| formula | symmetry | system | functional | remark | result |
|---|---|---|---|---|---|
| TiSi | Pnma | randomly placed Ti atoms on Si sites, 3.1 per 100 lattice sites, or 6% of the Si sites, begun with parallel moments | LDA on PBEsol geometries | relaxed without spin | magnetic moment magnitude averaged over atoms 0.00 μ_B; maximum absolute atomic magnetic moment 0.00 μ_B |
| Ni3Al | Pm-3m | randomly placed Ni atoms on Al sites, 2.9 per 100 lattice sites, or 12% of the Al sites, begun with parallel moments | LDA on PBEsol geometries | any ferromagnetism of this host is weak, and may not be real | magnetic moment magnitude averaged over atoms 0.18 μ_B; maximum absolute atomic magnetic moment 0.56 μ_B |
| intermetallic Ni₅Al₃ | Cmmm | randomly distributed Al vacancies, 17% Al-site defects, equivalent to 6.2 in every 100 lattice sites, spins initialized ferromagnetically | r2SCAN on PBEsol geometries | this functional tends to overestimate metals' moments | magnetic moment magnitude averaged over atoms 0.01 μ_B; maximum absolute atomic magnetic moment 0.65 μ_B |
| a-Ni₂Si | - | melt-quench structure, spins initialised parallel | LDA on PBEsol geometries | a learned potential made the glass | mean site moment size 0.00 μ_B; maximum atomic magnetic moment magnitude 0.00 μ_B |